{"formula": "the transition state in the aqueous cleavage of the Ge-Si bond of GeH2(SiH3)-SiH3 (a cluster model of SiGe) by HF", "case": "6 further explicit waters, etchant at 1 mol/L, direct path with no adduct; at this point: Ge-F forms, Ge-Si breaks and H transfer", "xc": "B3LYP-D4/C-PCM", "Ge(central)–Si(leaving) bond length [angstrom]": 3.243, "imag. freq. (abs. value) [1/cm]": 934, "length of the forming Ge–F bond [angstrom]": 1.879, "forming bond–leaving group bond angle [deg]": 163}
{"formula": "Ge(SiH3)2(OH)-SiH3 (SiGe cluster model), second intermediate of Ge-Si bond oxidation by H2O2 in aqueous solution", "case": "3 further explicit waters, etchant at 1 mol/L, multistep oxidation; at this point: with the bond whole", "xc": "B3LYP-D4/C-PCM", "Ge(central)–Si(leaving) bond length [angstrom]": 2.958}
{"formula": "transition state in the aqueous oxidation of the Ge-Si bond of GeH2(SiH3)-SiH3 (a cluster model of SiGe) by H2O2 with HCl", "case": "3 further explicit waters, etchant at 1 mol/L, its parts already together, one-step oxidation; at this point: Ge-O forms, Si-O forms, Ge-Si breaks, O-O breaks and 2 H transfers", "xc": "B3LYP-D4/C-PCM", "Ge(central)–Si(leaving) bond length [angstrom]": 2.470, "imag. freq. (abs. value) [1/cm]": 441, "length of the forming Ge–O bond [angstrom]": 2.727, "forming bond–leaving group bond angle [deg]": 43}